compound & symmetry & case & experimental value & method & theoretical E_gap [eV] \\
\hline
NaF2H & P63/mmc & - & - & GW (G₀W₀@PBE) & 11.8 \\
zincblende cadmium sulfide & F-43m, no. 216 & ε = +1% along [001], all other strain components zero & unstrained CdS (sphalerite, F-43m): band gap = 2.42 eV (298 K) & r2SCAN50 & 4.5 \\